Calculated properties

## tetragonal KAl₂PSe₂ [P-4m2]
r²SCAN results
ρ: 3.21 g/cc
energy relative to competing phases: 48 meV per atom
E_coh: 3.85 eV per atom

## tetragonal Sc₂Ge₂O₇ (scandium digermanate) [P4₁2₁2]
r²SCAN results
ρ: 4.54 g/cc
energy relative to competing phases: 26 meV per atom
E_coh: 5.99 eV per atom

## trigonal Al₂O₃ (aluminium oxide) [P-31m]
r²SCAN results
ρ: 3.21 g/cc
energy relative to competing phases: 207 meV per atom
E_coh: 6.24 eV per atom
observed: Al2O3 (R-3c): density 3.98 g/cm³ (ceramic, sintered); Al2O3 (phase not stated): cohesive energy 6.428 eV per atom

## triclinic Ti₁₀O₁₉ [P-1]
r²SCAN results
ρ: 3.98 g/cc
energy relative to competing phases: 9 meV per atom
E_coh: 6.77 eV per atom
DOS(E_F): 0.09 per eV per atom
observed: Ti10O19 (phase not stated): cohesive energy 6.5508 eV per atom (0 K)

## monoclinic ZrTeO₄ [P2₁/c]
r²SCAN results
ρ: 5.82 g/cc
energy relative to competing phases: 48 meV per atom
E_coh: 5.59 eV per atom

## tetragonal VNiPt₂ [P4/mmm]
r²SCAN results
ρ: 15.23 g/cc
energy relative to competing phases: 48 meV per atom
E_coh: 5.62 eV per atom
DOS(E_F): 0.88 per eV per atom

## hexagonal Zr₅AgGa₃ [P6₃/mcm]
r²SCAN results
ρ: 7.29 g/cc
energy relative to competing phases: 53 meV per atom
E_coh: 4.90 eV per atom
DOS(E_F): 0.77 per eV per atom

## trigonal MgZn₂As₂ [P-3m1]
r2SCAN+rVV10 results
ρ: 5.39 g/cc
energy relative to competing phases: -29 meV per atom
E_coh: 2.69 eV per atom

## orthorhombic Al₃SbTe₃ [Pmn2₁]
r2SCAN+rVV10 results
ρ: 4.48 g/cc
E_coh: 3.47 eV per atom

## orthorhombic NaPd₂PtGeSi [Imm2]
r²SCAN results
ρ: 8.66 g/cc
energy relative to competing phases: 4 meV per atom
E_coh: 4.51 eV per atom
DOS(E_F): 0.20 per eV per atom

## monoclinic Ta₃AlSi₅ [C2]
GGA-PBEsol results
ρ: 8.98 g/cc
energy relative to competing phases: 8 meV per atom
DOS(E_F): 0.20 per eV per atom

## orthorhombic Mg₄SnAs₄ [Pnma]
r2SCAN+rVV10 results
ρ: 3.94 g/cc
energy relative to competing phases: 49 meV per atom
E_coh: 3.12 eV per atom